r2SCAN predicts that trigonal BaVAsO6 [P312, trigonal] has a V/N of 13.7 Å3/atom.

r2SCAN predicts that monoclinic PbCd2SeTe2 [Cm, monoclinic] has a shortest Te–neighbor distance in the first coordination shell of 2.840 Å and a first-shell Te bond distance (max.) of 3.103 Å.

vdW-DF2 gives orthorhombic CaMg2Se3 [Immm, orthorhombic] a computed minimum vertical band gap of 2.027 eV.

HSE06 predicts that Sc2AlN3 [C2/m] (on the lattice of Sc2GaN3) has a computed bandgap of 1.43 eV.

PBEsol gives orthorhombic Mo2RhCu [Pmmm, orthorhombic] (on the lattice of Mo2RhPt) a density of states N(E) averaged over approximately EF ± 0.2 eV of 0.726 states/eV per atom and an average vF of 4.187 10⁵ m/s.

PET-OMat-S (machine-learned potential) gives tetragonal Y3LuZn2In2 [P-4m2, tetragonal] a ΔEf of -0.43 eV per atom.

SevenNet-0 (machine-learned potential) gives trigonal Ta2Ti4C3 [P3m1, trigonal] a G_Hill of 70.64 GPa, an E_VRH of 185.3 GPa, an elastic stiffness coefficient c11 of 326.3 GPa, an elastic stiffness coefficient c12 of 111.0 GPa, an elastic stiffness coefficient c13 of 93.46 GPa and an elastic stiffness coefficient c33 of 246.1 GPa.

SOGGA gives monoclinic CuBi2CrO6 [C2/m, monoclinic] a density of states N(E) averaged over approximately EF ± 0.4 eV of 0.359 states/eV per atom, a spin polarization near EF of 77.84 % and a largest on-site spin moment of 1.801 Bohr magnetons.

vdW-DF2 predicts that Ti2GeC MAX phase has a density of states N(E) averaged over approximately EF ± 0.2 eV of 0.485 states/eV per atom.

r2SCAN predicts that orthorhombic V2B3 [Cmcm, orthorhombic] (-2% biaxial strain in the (001) plane) has a computed bandgap of 0.00 eV.

r²SCAN+D3(BJ)-ATM predicts that orthorhombic Cs2PdTe2 [Immm, orthorhombic] has a lowest q = 0 optical phonon frequency ν_opt (minus sign if imaginary) of 35.40 cm-1, a mean high-frequency relative permittivity of 6.538 and a direction-averaged n(0) of 2.557.

r2SCAN gives tetragonal Mg2SnGeAs4 [I-4, tetragonal] (on the lattice of Cd2SnGeAs4) (remark: without LO-TO splitting) a top zone-centre optical mode of 287 cm-1.